BaAgBi3 [Pmn21] | r²SCAN+rVV10 | CIE L*: 78 | CIELAB a* (+ red, − green): 0.00 | color parameter b*: 4 | C*: 4
VPt5P [P4/mmm] | r2SCAN | CIE L*: 80 | CIELAB a* (+ red, − green): 1 | color parameter b*: -3 | C*: 3
TiBi [P4/nmm] | r²SCAN+rVV10 | CIE L*: 74 | CIELAB a* (+ red, − green): 3 | color parameter b*: 2 | C*: 4
Pd5BiAs [P4/mmm] | r2SCAN | CIE L*: 81 | CIELAB a* (+ red, − green): -1 | color parameter b*: 6 | C*: 6
Ba2Al2Ge3 [C2/m] | r2SCAN | CIE L*: 70 | CIELAB a* (+ red, − green): 2 | color parameter b*: -2 | C*: 3
Ni5Ir2Ga [Fmmm] | r2SCAN | CIE L*: 85 | CIELAB a* (+ red, − green): -1 | color parameter b*: 3 | C*: 3
La2Ni3RhSb4 [P-4m2] | r2SCAN | CIE L*: 75 | CIELAB a* (+ red, − green): -1 | color parameter b*: 6 | C*: 6
La6AsSe3S2 [C2/m] | r²SCAN+rVV10 | CIE L*: 45 | CIELAB a* (+ red, − green): 5 | color parameter b*: -11 | C*: 12
YCu2B2C [I4/mmm] | r2SCAN | CIE L*: 69 | CIELAB a* (+ red, − green): 2 | color parameter b*: 1 | C*: 2
Ti2RhN [R-3m] | r2SCAN | CIE L*: 79 | CIELAB a* (+ red, − green): 0.00 | color parameter b*: 3 | C*: 3
HT-TiPtGe [Pnma] | r2SCAN | CIE L*: 77 | CIELAB a* (+ red, − green): 0.00 | color parameter b*: 3 | C*: 3
AuSbTe [P3m1] | r²SCAN+rVV10 | CIE L*: 93 | CIELAB a* (+ red, − green): 0.00 | color parameter b*: 1 | C*: 1
LiCu6Al [P-6m2] | r2SCAN | CIE L*: 89 | CIELAB a* (+ red, − green): 1 | color parameter b*: 9 | C*: 9
CaPd6Cu6 [Immm] | r2SCAN | CIE L*: 79 | CIELAB a* (+ red, − green): 2 | color parameter b*: 5 | C*: 5
LaAgSn2 [Cmcm] | r2SCAN | CIE L*: 79 | CIELAB a* (+ red, − green): 1 | color parameter b*: 3 | C*: 3
YbHg2 [P6/mmm] | r2SCAN | CIE L*: 86 | CIELAB a* (+ red, − green): -4 | color parameter b*: 15 | C*: 15